Relaxed structures from a DFT study of Fe on Mo's site at the ⟨100⟩ edge dislocation in Mo (Im-3m)

They can include metastable forms and reference structures, such as a clean host or a free molecule. Learned potentials proposed many of the starting structures, and made any amorphous part.

The defect in the dipole's cell (FeMo587, net moment 2.6 μB), relaxed in PBEsol with the first 380 atoms held:
588
Lattice="33.1361 0 0 0.0801 30.9729 2.2131 0 0 8.8525" pbc="T T T"
Mo 2.434 0.115 2.214
Mo 15.677 0.063 2.215
Mo 5.752 0.269 2.214
Mo 12.323 0.321 2.215
Mo 9.05 0.395 2.215
Mo 17.471 2.063 2.214
Mo 3.99 2.324 2.214
Mo 14.122 2.3 2.215
Mo 7.349 2.524 2.214
Mo 10.694 2.629 2.215
Mo 15.973 4.303 2.215
Mo 5.458 4.538 2.214
Mo 12.685 4.525 2.216
Mo 8.857 4.796 2.215
Mo 11.289 6.626 2.218
Mo 14.548 6.554 2.215
Mo 6.757 6.777 2.215
Mo 13.34 8.846 2.216
Mo 7.712 9.121 2.216
Mo 10.466 9.086 2.216
Mo 14.979 11.032 2.215
Mo 12.019 11.245 2.215
Mo 6.087 11.284 2.215
Mo 9.059 11.44 2.216
Mo 16.539 13.212 2.215
Mo 13.554 13.409 2.215
Mo 4.524 13.46 2.214
Mo 7.526 13.598 2.215
Mo 10.556 13.59 2.215
Mo 18.055 15.391 2.215
Mo 2.993 15.645 2.214
Mo 15.066 15.583 2.214
Mo 6.005 15.781 2.215
Mo 9.036 15.83 2.215
Mo 12.066 15.757 2.214
Mo 19.566 17.566 2.213
Mo 1.456 17.835 2.215
Mo 16.581 17.763 2.214
Mo 13.58 17.935 2.214
Mo 4.477 17.969 2.215
Mo 10.555 18.044 2.214
Mo 7.514 18.054 2.215
Mo 24.062 19.534 2.213
Mo 21.101 19.73 2.213
Mo 27.034 19.691 2.214
Mo 18.141 19.942 2.214
Mo 30.007 19.87 2.215
Mo 33.016 20.023 2.215
Mo 15.141 20.119 2.214
Mo 2.918 20.157 2.215
Mo 12.102 20.246 2.214
Mo 5.977 20.26 2.215
Mo 9.043 20.297 2.214
Mo 22.655 21.888 2.212
Mo 25.409 21.853 2.213
Mo 28.334 22.049 2.214
Mo 19.781 22.128 2.212
Mo 31.36 22.201 2.214
Mo 1.3 22.333 2.214
Mo 16.776 22.287 2.213
Mo 4.4 22.446 2.214
Mo 13.705 22.431 2.213
Mo 7.506 22.517 2.214
Mo 10.61 22.515 2.213
Mo 26.363 24.197 2.214
Mo 21.832 24.349 2.211
Mo 18.573 24.421 2.213
Mo 29.548 24.352 2.214
Mo 32.73 24.48 2.214
Mo 2.761 24.602 2.214
Mo 15.397 24.58 2.213
Mo 5.925 24.702 2.214
Mo 9.081 24.747 2.214
Mo 12.236 24.702 2.214
Mo 24.264 26.178 2.214
Mo 20.435 26.449 2.213
Mo 27.663 26.436 2.214
Mo 30.955 26.588 2.214
Mo 1.064 26.721 2.214
Mo 17.148 26.671 2.214
Mo 4.29 26.847 2.214
Mo 13.915 26.841 2.214
Mo 7.504 26.938 2.214
Mo 10.705 26.945 2.214
Mo 22.427 28.345 2.214
Mo 25.771 28.451 2.214
Mo 29.13 28.65 2.214
Mo 18.998 28.674 2.214
Mo 32.45 28.802 2.214
Mo 2.599 28.945 2.214
Mo 15.65 28.911 2.214
Mo 5.874 29.08 2.214
Mo 12.366 29.101 2.214
Mo 9.124 29.161 2.214
Mo 20.797 30.653 2.214
Mo 17.444 30.911 2.214
Mo 4.091 0.192 4.427
Mo 13.983 0.196 4.428
Mo 7.407 0.346 4.428
Mo 10.68 0.395 4.428
Mo 15.801 2.174 4.428
Mo 5.661 2.414 4.427
Mo 12.339 2.514 4.428
Mo 9 2.595 4.428
Mo 14.342 4.405 4.428
Mo 7.144 4.661 4.428
Mo 10.455 4.899 4.429
Mo 16.128 6.475 4.428
Mo 12.932 6.615 4.43
Mo 5.148 6.69 4.428
Mo 8.415 6.878 4.427
Mo 14.824 8.769 4.429
Mo 11.86 8.926 4.429
Mo 6.259 9.002 4.428
Mo 9.098 9.301 4.43
Mo 16.474 10.94 4.428
Mo 13.495 11.123 4.428
Mo 4.602 11.191 4.428
Mo 7.555 11.398 4.428
Mo 10.557 11.389 4.429
Mo 15.046 13.31 4.428
Mo 6.022 13.54 4.428
Mo 12.062 13.508 4.428
Mo 9.043 13.622 4.428
Mo 16.56 15.487 4.427
Mo 4.498 15.715 4.428
Mo 13.567 15.676 4.427
Mo 7.518 15.821 4.428
Mo 10.553 15.811 4.428
Mo 21.059 17.467 4.427
Mo 18.075 17.664 4.427
Mo 33.089 17.759 4.428
Mo 2.965 17.906 4.428
Mo 15.084 17.856 4.427
Mo 5.994 18.022 4.428
Mo 12.071 18.002 4.427
Mo 9.035 18.062 4.428
Mo 22.563 19.585 4.426
Mo 25.565 19.577 4.427
Mo 28.519 19.783 4.427
Mo 19.626 19.851 4.427
Mo 31.508 19.949 4.428
Mo 16.647 20.034 4.427
Mo 1.396 20.094 4.428
Mo 4.446 20.214 4.428
Mo 13.624 20.189 4.427
Mo 7.51 20.289 4.427
Mo 10.575 20.283 4.427
Mo 24.022 21.673 4.425
Mo 21.261 22.048 4.425
Mo 26.861 21.973 4.427
Mo 29.839 22.131 4.427
Mo 18.297 22.206 4.426
Mo 32.895 22.269 4.428
Mo 2.85 22.392 4.428
Mo 15.249 22.365 4.427
Mo 5.954 22.488 4.427
Mo 9.06 22.527 4.427
Mo 12.161 22.481 4.427
Mo 24.705 24.096 4.428
Mo 27.972 24.284 4.427
Mo 20.189 24.36 4.425
Mo 31.15 24.417 4.427
Mo 1.182 24.542 4.427
Mo 16.993 24.499 4.427
Mo 13.82 24.648 4.426
Mo 4.346 24.657 4.427
Mo 7.506 24.734 4.427
Mo 10.661 24.736 4.427
Mo 22.665 26.076 4.426
Mo 25.977 26.314 4.427
Mo 29.329 26.518 4.427
Mo 18.779 26.569 4.427
Mo 32.583 26.655 4.427
Mo 2.68 26.786 4.427
Mo 15.537 26.76 4.427
Mo 5.898 26.898 4.427
Mo 12.31 26.905 4.427
Mo 9.107 26.956 4.427
Mo 24.12 28.38 4.427
Mo 20.781 28.46 4.426
Mo 27.459 28.56 4.428
Mo 30.798 28.727 4.428
Mo 17.319 28.801 4.427
Mo 0.96 28.874 4.427
Mo 4.24 29.016 4.427
Mo 14.005 29.014 4.428
Mo 7.503 29.132 4.427
Mo 10.745 29.151 4.428
Mo 19.138 30.778 4.427
Mo 2.434 0.115 6.641
Mo 15.677 0.063 6.641
Mo 5.753 0.269 6.64
Mo 12.323 0.321 6.641
Mo 9.05 0.395 6.641
Mo 17.471 2.063 6.641
Mo 3.99 2.324 6.64
Mo 14.122 2.3 6.641
Mo 7.349 2.524 6.641
Mo 10.694 2.629 6.641
Mo 15.973 4.303 6.641
Mo 5.458 4.538 6.64
Mo 12.685 4.525 6.642
Mo 8.857 4.797 6.641
Mo 11.289 6.626 6.643
Mo 14.548 6.554 6.642
Mo 6.757 6.777 6.641
Mo 13.34 8.846 6.643
Mo 7.712 9.121 6.642
Mo 10.466 9.086 6.643
Mo 14.979 11.032 6.641
Mo 12.019 11.245 6.641
Mo 6.087 11.284 6.641
Mo 9.059 11.44 6.642
Mo 16.539 13.212 6.641
Mo 13.554 13.409 6.641
Mo 4.524 13.46 6.64
Mo 7.526 13.598 6.641
Mo 10.556 13.59 6.641
Mo 18.055 15.391 6.641
Mo 2.993 15.645 6.641
Mo 15.066 15.583 6.64
Mo 6.005 15.781 6.641
Mo 9.036 15.83 6.641
Mo 12.066 15.757 6.641
Mo 19.566 17.566 6.64
Mo 1.456 17.835 6.641
Mo 16.581 17.763 6.64
Mo 13.58 17.935 6.64
Mo 4.477 17.969 6.641
Mo 10.555 18.044 6.64
Mo 7.514 18.054 6.641
Mo 24.062 19.534 6.639
Mo 21.101 19.73 6.64
Mo 27.034 19.691 6.64
Mo 18.141 19.942 6.64
Mo 30.007 19.87 6.641
Mo 33.016 20.023 6.641
Mo 15.141 20.119 6.64
Mo 2.918 20.157 6.641
Mo 12.102 20.246 6.64
Mo 5.977 20.26 6.641
Mo 9.043 20.297 6.64
Mo 22.655 21.888 6.638
Mo 25.409 21.853 6.639
Mo 28.334 22.049 6.641
Mo 19.781 22.128 6.638
Mo 31.36 22.201 6.641
Mo 1.3 22.333 6.641
Mo 16.776 22.287 6.639
Mo 4.4 22.446 6.641
Mo 13.705 22.431 6.64
Mo 7.506 22.517 6.64
Mo 10.61 22.515 6.64
Mo 26.363 24.197 6.64
Mo 21.832 24.348 6.638
Mo 18.573 24.421 6.639
Mo 29.548 24.352 6.64
Mo 32.73 24.48 6.64
Mo 2.761 24.602 6.641
Mo 15.397 24.58 6.64
Mo 5.925 24.702 6.64
Mo 9.081 24.747 6.64
Mo 12.236 24.702 6.64
Mo 24.264 26.178 6.64
Mo 20.435 26.449 6.639
Mo 27.662 26.436 6.641
Mo 30.955 26.588 6.64
Mo 1.064 26.721 6.64
Mo 17.148 26.671 6.64
Mo 4.29 26.847 6.64
Mo 13.915 26.841 6.64
Mo 7.504 26.938 6.64
Mo 10.705 26.945 6.64
Mo 22.427 28.345 6.64
Mo 25.771 28.451 6.64
Mo 29.13 28.65 6.641
Mo 18.998 28.674 6.64
Mo 32.45 28.802 6.641
Mo 2.599 28.945 6.64
Mo 15.65 28.911 6.64
Mo 5.874 29.08 6.64
Mo 12.366 29.101 6.641
Mo 9.124 29.161 6.64
Mo 20.797 30.653 6.64
Mo 17.444 30.911 6.64
Mo 4.091 0.192 8.854
Mo 13.983 0.196 8.854
Mo 7.407 0.346 8.854
Mo 10.68 0.395 8.855
Mo 15.801 2.174 8.855
Mo 5.661 2.414 8.854
Mo 12.339 2.514 8.855
Mo 9 2.595 8.855
Mo 14.341 4.405 8.855
Mo 7.144 4.661 8.855
Mo 10.456 4.897 8.856
Mo 16.128 6.475 8.855
Mo 12.932 6.615 8.857
Mo 5.148 6.69 8.855
Mo 8.415 6.878 8.854
Mo 14.824 8.769 8.856
Mo 11.86 8.926 8.856
Mo 6.259 9.002 8.855
Mo 9.098 9.301 8.856
Mo 16.474 10.94 8.855
Mo 13.495 11.123 8.855
Mo 4.602 11.192 8.854
Mo 7.555 11.398 8.854
Mo 10.557 11.389 8.855
Mo 15.046 13.31 8.855
Mo 6.022 13.54 8.855
Mo 12.062 13.508 8.855
Mo 9.043 13.622 8.855
Mo 16.56 15.487 8.854
Mo 4.498 15.715 8.855
Mo 13.567 15.676 8.854
Mo 7.518 15.821 8.855
Mo 10.553 15.811 8.854
Mo 21.059 17.467 8.853
Mo 18.075 17.664 8.854
Mo 33.089 17.759 8.855
Mo 2.965 17.906 8.854
Mo 15.084 17.856 8.854
Mo 5.994 18.022 8.855
Mo 12.071 18.002 8.854
Mo 9.035 18.062 8.854
Mo 22.563 19.585 8.853
Mo 25.565 19.577 8.854
Mo 28.519 19.783 8.854
Mo 19.626 19.851 8.853
Mo 31.508 19.949 8.854
Mo 16.647 20.034 8.854
Mo 1.396 20.094 8.855
Mo 4.446 20.214 8.854
Mo 13.624 20.189 8.854
Mo 7.51 20.289 8.854
Mo 10.575 20.283 8.854
Mo 24.022 21.673 8.852
Mo 21.261 22.048 8.852
Mo 26.862 21.973 8.853
Mo 29.839 22.131 8.854
Mo 18.297 22.206 8.853
Mo 32.895 22.269 8.854
Mo 2.85 22.392 8.854
Mo 15.249 22.365 8.853
Mo 5.954 22.488 8.854
Mo 9.06 22.527 8.854
Mo 12.161 22.481 8.854
Mo 24.705 24.096 8.854
Mo 27.972 24.284 8.854
Mo 20.189 24.36 8.852
Mo 31.15 24.417 8.854
Mo 1.182 24.542 8.854
Mo 16.992 24.499 8.854
Mo 13.82 24.648 8.853
Mo 4.346 24.657 8.854
Mo 7.506 24.734 8.854
Mo 10.661 24.736 8.853
Mo 22.666 26.076 8.853
Mo 25.977 26.314 8.854
Mo 29.329 26.518 8.854
Mo 18.779 26.569 8.853
Mo 32.583 26.655 8.854
Mo 2.68 26.786 8.854
Mo 15.537 26.76 8.854
Mo 5.898 26.898 8.854
Mo 12.31 26.905 8.854
Mo 9.107 26.956 8.854
Mo 24.121 28.38 8.854
Mo 20.781 28.46 8.853
Mo 27.459 28.56 8.855
Mo 30.798 28.727 8.854
Mo 17.319 28.801 8.854
Mo 0.96 28.874 8.854
Mo 4.24 29.016 8.854
Mo 14.005 29.014 8.854
Mo 7.503 29.132 8.854
Mo 10.745 29.151 8.854
Mo 19.138 30.778 8.854
Mo 23.998 1.817 2.215
Mo 20.756 1.874 2.214
Mo 27.247 1.9 2.214
Mo 30.52 2.032 2.215
Mo 0.669 2.173 2.214
Mo 22.419 4.032 2.215
Mo 25.619 4.042 2.215
Mo 19.208 4.134 2.215
Mo 28.828 4.133 2.215
Mo 32.052 4.256 2.214
Mo 2.164 4.387 2.214
Mo 24.045 6.232 2.216
Mo 20.888 6.274 2.215
Mo 27.196 6.299 2.238
Mo 17.726 6.395 2.215
Mo 30.353 6.376 2.216
Mo 0.386 6.496 2.215
Mo 3.571 6.623 2.215
Mo 19.419 8.543 2.216
Mo 22.518 8.46 2.217
Mo 25.623 8.459 2.218
Mo 28.712 8.527 2.219
Mo 31.813 8.642 2.216
Mo 16.346 8.687 2.216
Mo 1.757 8.773 2.215
Mo 4.786 8.926 2.215
Mo 21.022 10.727 2.216
Mo 24.084 10.673 2.216
Mo 27.143 10.691 2.233
Mo 30.197 10.813 2.216
Mo 0.101 10.95 2.215
Mo 17.981 10.855 2.215
Mo 3.112 11.104 2.214
Mo 22.569 12.927 2.215
Mo 25.609 12.915 2.214
Mo 19.542 13.038 2.215
Mo 28.642 12.999 2.214
Mo 31.661 13.136 2.214
Mo 1.53 13.294 2.214
Mo 24.085 15.141 2.214
Mo 21.055 15.217 2.214
Mo 27.115 15.189 2.213
Mo 30.127 15.327 2.215
Mo 33.128 15.486 2.214
Mo 22.565 17.383 2.213
Mo 25.594 17.374 2.214
Mo 28.596 17.513 2.215
Mo 31.589 17.679 2.215
Mo 24.072 30.582 2.214
Mo 27.368 30.708 2.214
Mo 30.686 30.861 2.214
Mo 0.777 0.039 4.427
Mo 22.376 1.825 4.427
Mo 25.619 1.847 4.427
Mo 19.116 1.961 4.427
Mo 28.879 1.963 4.428
Mo 32.159 2.102 4.427
Mo 2.321 2.247 4.427
Mo 24.013 4.019 4.428
Mo 20.814 4.07 4.428
Mo 27.222 4.084 4.427
Mo 17.585 4.215 4.428
Mo 30.439 4.19 4.427
Mo 0.534 4.321 4.428
Mo 3.79 4.457 4.427
Mo 22.466 6.241 4.428
Mo 25.623 6.249 4.428
Mo 19.304 6.327 4.428
Mo 28.767 6.325 4.427
Mo 31.931 6.435 4.428
Mo 1.967 6.558 4.427
Mo 24.102 8.45 4.428
Mo 20.975 8.493 4.428
Fe 27.167 8.485 4.427
Mo 17.876 8.609 4.428
Mo 30.229 8.582 4.427
Mo 0.21 8.705 4.427
Mo 3.277 8.844 4.427
Mo 22.553 10.69 4.428
Mo 25.619 10.676 4.427
Mo 19.499 10.784 4.428
Mo 28.666 10.751 4.427
Mo 31.718 10.879 4.427
Mo 1.61 11.024 4.427
Mo 24.087 12.911 4.427
Mo 27.127 12.946 4.427
Mo 21.052 12.971 4.428
Mo 18.037 13.117 4.428
Mo 30.155 13.068 4.427
Mo 33.166 13.214 4.427
Mo 3.027 13.377 4.427
Mo 25.604 15.149 4.427
Mo 22.568 15.162 4.427
Mo 19.554 15.298 4.428
Mo 28.622 15.255 4.427
Mo 31.628 15.406 4.428
Mo 1.492 15.566 4.427
Mo 24.078 17.351 4.427
Mo 27.098 17.432 4.427
Mo 30.093 17.595 4.428
Mo 22.441 30.58 4.427
Mo 25.714 30.63 4.427
Mo 29.029 30.784 4.428
Mo 32.342 30.937 4.427
Mo 23.998 1.817 6.64
Mo 20.755 1.873 6.64
Mo 27.247 1.9 6.642
Mo 30.52 2.032 6.64
Mo 0.669 2.173 6.64
Mo 22.419 4.033 6.641
Mo 25.619 4.042 6.64
Mo 19.208 4.134 6.641
Mo 28.828 4.133 6.64
Mo 32.052 4.256 6.64
Mo 2.164 4.387 6.64
Mo 24.045 6.232 6.639
Mo 20.888 6.274 6.64
Mo 27.196 6.299 6.617
Mo 17.726 6.395 6.641
Mo 30.353 6.377 6.638
Mo 0.386 6.495 6.64
Mo 3.571 6.623 6.641
Mo 19.419 8.543 6.641
Mo 22.518 8.46 6.639
Mo 25.622 8.458 6.636
Mo 28.713 8.527 6.636
Mo 31.813 8.642 6.638
Mo 16.346 8.687 6.641
Mo 1.757 8.773 6.639
Mo 4.786 8.926 6.64
Mo 21.022 10.727 6.64
Mo 24.084 10.673 6.638
Mo 27.144 10.691 6.62
Mo 30.197 10.813 6.638
Mo 0.1 10.95 6.639
Mo 17.981 10.855 6.641
Mo 3.112 11.104 6.64
Mo 22.569 12.927 6.64
Mo 25.609 12.915 6.639
Mo 19.542 13.038 6.641
Mo 28.642 12.999 6.639
Mo 31.661 13.136 6.64
Mo 1.53 13.294 6.64
Mo 24.085 15.141 6.639
Mo 21.056 15.216 6.64
Mo 27.115 15.189 6.64
Mo 30.127 15.327 6.64
Mo 33.128 15.486 6.641
Mo 22.565 17.383 6.64
Mo 25.594 17.374 6.64
Mo 28.596 17.513 6.641
Mo 31.589 17.679 6.641
Mo 24.071 30.581 6.64
Mo 27.368 30.708 6.641
Mo 30.686 30.86 6.641
Mo 0.777 0.038 8.854
Mo 22.376 1.825 8.853
Mo 25.618 1.847 8.853
Mo 19.116 1.961 8.854
Mo 28.879 1.963 8.854
Mo 32.159 2.102 8.854
Mo 2.321 2.247 8.853
Mo 24.016 4.022 8.854
Mo 20.814 4.071 8.854
Mo 27.222 4.094 8.853
Mo 17.584 4.215 8.854
Mo 30.437 4.192 8.854
Mo 0.534 4.321 8.854
Mo 3.79 4.457 8.854
Mo 22.465 6.241 8.854
Mo 25.619 6.246 8.854
Mo 19.304 6.327 8.855
Mo 28.771 6.321 8.854
Mo 31.932 6.435 8.854
Mo 1.967 6.558 8.853
Mo 24.061 8.447 8.854
Mo 20.964 8.493 8.854
Mo 27.167 8.486 8.854
Mo 17.874 8.609 8.855
Mo 30.27 8.583 8.853
Mo 0.221 8.705 8.854
Mo 3.279 8.844 8.854
Mo 22.551 10.688 8.854
Mo 25.614 10.681 8.853
Mo 19.499 10.785 8.854
Mo 28.672 10.756 8.853
Mo 31.72 10.877 8.853
Mo 1.61 11.025 8.853
Mo 24.088 12.909 8.853
Mo 27.127 12.937 8.853
Mo 21.052 12.97 8.854
Mo 18.037 13.118 8.854
Mo 30.153 13.064 8.853
Mo 33.165 13.213 8.853
Mo 3.027 13.378 8.853
Mo 25.604 15.149 8.853
Mo 22.568 15.162 8.853
Mo 19.554 15.298 8.854
Mo 28.621 15.255 8.853
Mo 31.627 15.406 8.854
Mo 1.492 15.566 8.854
Mo 24.078 17.35 8.853
Mo 27.098 17.432 8.853
Mo 30.092 17.594 8.854
Mo 22.441 30.58 8.854
Mo 25.714 30.63 8.853
Mo 29.028 30.784 8.854
Mo 32.342 30.937 8.854

The defect in the perfect supercell (FeMo251, net moment 2.7 μB), relaxed in PBEsol with the first 46 atoms held:
252
Lattice="21.9088 0 0 10.9544 19.9182 0 0 0 8.8525" pbc="T T T"
Mo 10.954 2.213 0
Mo 10.954 6.639 0
Mo 6.26 8.853 0
Mo 9.39 8.853 0
Mo 12.519 8.853 0
Mo 17.214 11.066 0
Mo 20.344 11.066 0
Mo 23.474 11.066 0
Mo 21.909 13.279 0
Mo 21.909 17.705 0
Mo 10.954 0 2.213
Mo 10.954 4.426 2.213
Mo 9.39 6.639 2.213
Mo 12.519 6.639 2.213
Mo 7.825 8.853 2.213
Mo 10.954 8.853 2.213
Mo 14.084 8.853 2.213
Mo 18.779 11.066 2.213
Mo 21.909 11.066 2.213
Mo 25.039 11.066 2.213
Mo 20.344 13.279 2.213
Mo 23.474 13.279 2.213
Mo 21.909 15.492 2.213
Mo 10.954 2.213 4.426
Mo 10.954 6.639 4.426
Mo 6.26 8.853 4.426
Mo 9.39 8.853 4.426
Mo 12.519 8.853 4.426
Mo 17.214 11.066 4.426
Mo 20.344 11.066 4.426
Mo 23.474 11.066 4.426
Mo 21.909 13.279 4.426
Mo 21.909 17.705 4.426
Mo 10.954 0 6.639
Mo 10.954 4.426 6.639
Mo 9.39 6.639 6.639
Mo 12.519 6.639 6.639
Mo 7.825 8.853 6.639
Mo 10.954 8.853 6.639
Mo 14.084 8.853 6.639
Mo 18.779 11.066 6.639
Mo 21.909 11.066 6.639
Mo 25.039 11.066 6.639
Mo 20.344 13.279 6.639
Mo 23.474 13.279 6.639
Mo 21.909 15.492 6.639
Fe 0.001 0.001 0
Mo 6.247 0 -0.001
Mo 9.387 0 0
Mo 12.521 0 -0.001
Mo 15.662 0 0
Mo 18.814 0 0.001
Mo 1.56 2.206 0
Mo 4.69 2.212 -0.001
Mo 7.822 2.213 -0.001
Mo 14.086 2.212 0
Mo 17.22 2.211 0
Mo 20.349 2.205 0
Mo 3.129 4.425 0
Mo 6.257 4.426 0
Mo 9.389 4.426 0
Mo 12.52 4.426 0
Mo 15.651 4.426 0
Mo 18.78 4.426 0
Mo 21.909 4.419 -0.001
Mo 4.694 6.639 0
Mo 7.825 6.639 0
Mo 14.084 6.639 0
Mo 17.214 6.638 0
Mo 20.345 6.634 -0.001
Mo 23.473 6.635 0
Mo 15.649 8.852 0
Mo 18.779 8.852 0
Mo 21.909 8.851 0
Mo 25.039 8.852 0
Mo 7.825 11.068 0
Mo 10.955 11.069 0
Mo 14.084 11.067 0
Mo 26.604 11.068 0
Mo 9.391 13.285 0
Mo 12.519 13.285 0
Mo 15.649 13.28 0
Mo 18.779 13.28 0
Mo 25.039 13.28 0
Mo 28.17 13.281 -0.001
Mo 10.955 15.5 0
Mo 14.084 15.494 -0.001
Mo 17.212 15.493 0
Mo 20.343 15.493 -0.001
Mo 23.475 15.493 0
Mo 26.606 15.494 -0.001
Mo 29.734 15.494 0
Mo 12.514 17.714 -0.001
Mo 15.644 17.708 -0.001
Mo 18.777 17.707 0
Mo 25.041 17.706 0
Mo 28.174 17.708 0
Mo 31.304 17.713 -0.001
Mo 1.558 0.001 2.207
Mo 4.689 0.001 2.21
Mo 7.822 0 2.212
Mo 14.086 0 2.213
Mo 17.219 0 2.211
Mo 20.349 0 2.209
Mo 3.125 2.21 2.211
Mo 6.257 2.212 2.212
Mo 9.388 2.213 2.213
Mo 12.52 2.213 2.213
Mo 15.652 2.212 2.212
Mo 18.784 2.21 2.212
Mo 21.909 2.187 2.189
Mo 4.692 4.424 2.213
Mo 7.823 4.426 2.213
Mo 14.086 4.426 2.212
Mo 17.217 4.423 2.213
Mo 20.347 4.42 2.213
Mo 23.472 4.421 2.213
Mo 6.259 6.64 2.213
Mo 15.65 6.639 2.213
Mo 18.78 6.636 2.212
Mo 21.909 6.635 2.213
Mo 25.038 6.636 2.212
Mo 17.215 8.852 2.213
Mo 20.344 8.851 2.212
Mo 23.474 8.851 2.213
Mo 26.603 8.853 2.213
Mo 6.26 11.066 2.213
Mo 9.39 11.068 2.213
Mo 12.519 11.069 2.213
Mo 15.649 11.067 2.214
Mo 7.826 13.283 2.212
Mo 10.955 13.284 2.214
Mo 14.084 13.283 2.212
Mo 17.213 13.279 2.213
Mo 26.605 13.28 2.213
Mo 9.392 15.498 2.213
Mo 12.517 15.499 2.213
Mo 15.646 15.496 2.212
Mo 18.778 15.493 2.213
Mo 25.04 15.493 2.212
Mo 28.171 15.496 2.213
Mo 10.954 17.732 2.189
Mo 14.079 17.71 2.211
Mo 17.211 17.707 2.212
Mo 20.343 17.706 2.213
Mo 23.475 17.706 2.213
Mo 26.607 17.707 2.212
Mo 29.739 17.71 2.212
Mo 0 0.001 4.426
Mo 3.13 0.001 4.425
Mo 6.256 0 4.426
Mo 9.388 0 4.426
Mo 12.52 0 4.426
Mo 15.653 0.001 4.426
Mo 18.779 0 4.427
Mo 1.562 2.209 4.426
Mo 4.69 2.211 4.426
Mo 7.822 2.213 4.426
Mo 14.086 2.212 4.426
Mo 17.22 2.211 4.426
Mo 20.348 2.209 4.425
Mo 3.127 4.423 4.426
Mo 6.257 4.425 4.426
Mo 9.389 4.426 4.426
Mo 12.52 4.426 4.426
Mo 15.651 4.425 4.426
Mo 18.782 4.423 4.426
Mo 21.909 4.41 4.425
Mo 4.694 6.639 4.426
Mo 7.824 6.639 4.426
Mo 14.085 6.639 4.426
Mo 17.215 6.637 4.426
Mo 20.345 6.635 4.426
Mo 23.473 6.636 4.426
Mo 15.649 8.852 4.426
Mo 18.78 8.851 4.426
Mo 21.909 8.851 4.426
Mo 25.038 8.851 4.426
Mo 7.825 11.069 4.426
Mo 10.955 11.068 4.426
Mo 14.084 11.068 4.426
Mo 26.604 11.067 4.426
Mo 9.391 13.283 4.426
Mo 12.518 13.284 4.426
Mo 15.648 13.281 4.426
Mo 18.778 13.28 4.426
Mo 25.039 13.28 4.426
Mo 28.17 13.281 4.426
Mo 10.954 15.51 4.426
Mo 14.081 15.496 4.426
Mo 17.212 15.494 4.426
Mo 20.343 15.492 4.426
Mo 23.475 15.492 4.426
Mo 26.607 15.494 4.426
Mo 29.736 15.496 4.426
Mo 12.516 17.711 4.426
Mo 15.644 17.708 4.426
Mo 18.777 17.706 4.426
Mo 25.041 17.706 4.426
Mo 28.174 17.708 4.426
Mo 31.301 17.711 4.426
Mo 1.56 0.001 6.642
Mo 4.69 0.001 6.64
Mo 7.822 0 6.639
Mo 14.086 0 6.64
Mo 17.22 0 6.641
Mo 20.352 0 6.644
Mo 3.125 2.21 6.64
Mo 6.257 2.212 6.64
Mo 9.388 2.213 6.639
Mo 12.52 2.213 6.639
Mo 15.652 2.212 6.64
Mo 18.784 2.209 6.641
Mo 4.692 4.424 6.639
Mo 7.823 4.426 6.64
Mo 14.085 4.425 6.639
Mo 17.218 4.423 6.639
Mo 20.347 4.42 6.639
Mo 23.472 4.421 6.639
Mo 6.259 6.639 6.639
Mo 15.65 6.639 6.639
Mo 18.78 6.636 6.64
Mo 21.909 6.635 6.638
Mo 25.038 6.636 6.64
Mo 17.215 8.852 6.638
Mo 20.344 8.851 6.639
Mo 23.474 8.851 6.639
Mo 26.604 8.853 6.639
Mo 6.261 11.067 6.639
Mo 9.39 11.068 6.639
Mo 12.519 11.068 6.64
Mo 15.649 11.067 6.639
Mo 7.826 13.283 6.64
Mo 10.955 13.284 6.638
Mo 14.083 13.282 6.64
Mo 17.213 13.28 6.639
Mo 26.604 13.28 6.639
Mo 9.392 15.498 6.639
Mo 12.517 15.499 6.639
Mo 15.646 15.496 6.639
Mo 18.777 15.493 6.639
Mo 25.04 15.493 6.639
Mo 28.172 15.496 6.639
Mo 14.08 17.71 6.64
Mo 17.211 17.706 6.639
Mo 20.343 17.706 6.639
Mo 23.475 17.706 6.639
Mo 26.607 17.707 6.64
Mo 29.739 17.71 6.641
Mo 21.91 2.187 6.662
Mo 10.955 17.733 6.663
Mo 3.095 0.001 8.851
